First-principles data

PBEsol ΔSCF on r2SCAN+rVV10 geometries predicts that a C atom (bonded to 2 H and 2 C; one of 2 alike) of intact adsorbed (benzene)(1,3-cyclohexadiene)ruthenium on O-covered Mo(110) (0.50 ML, threefold sites, 2×1) (surface concentration Γ = 0.89 nm⁻²) (remark: not checked against measurements; partly dissociated, with a bond stretched by over 18%; at best metastable, as a reacted form is lower; the hole is probably overscreened in this small cell; a charge-transfer final state, so the main line may lie higher) has a core-level C 1s binding-energy shift (relative to C bonded to 2 H and 2 C in gaseous Ru(C6H6)(chd), after adding the adsorbate-free surface's work function) of 0.35 eV.

a collision-limit estimate on r2SCAN-D4//PBE0-D3(BJ) predicts that the gas-phase reaction [GaMe2(OtBu)]2 → 2 GaMe2(OtBu) (remark: not checked against measurements) has an upper bound on log10(k∞/s⁻¹) at 200 °C of -0.4, an upper bound on log10(k∞/s⁻¹) at 300 °C of 3.3 and an upper bound on log10(k∞/s⁻¹) at 400 °C of 5.9.

r2SCAN-D4//ωB97X-D3(BJ) predicts that the gas-phase reaction Si(CH3)3(N(CH3)2) + Si(OCH3)(OSiH3)3 → Si(CH3)3(OCH3) + Si(OSiH3)3(N(CH3)2) (second reactant: a molecular model of a methoxy group; surface modeled: silica) (remark: not checked against measurements; part of the path wasn't followed, so the barrier may be higher) has an enthalpy of the singlet transition state relative to the separated reactants at 298 K of 64.1 kJ mol⁻¹.

scalar-relativistic ωB97M-V gives an isolated pair of neutral Be and B atoms (lowest electronic state found, relative to the separate atoms) (remark: not checked against measurements) an interatomic potential energy U(r) at r = 0.05 Å of 4340.5 eV, an interatomic potential energy U(r) at r = 0.07 Å of 2808.2 eV, an interatomic potential energy U(r) at r = 0.1 Å of 1721.9 eV, an interatomic potential energy U(r) at r = 0.125 Å of 1246.3 eV, an interatomic potential energy U(r) at r = 0.15 Å of 944.0 eV and an interatomic potential energy U(r) at r = 0.2 Å of 585.2 eV.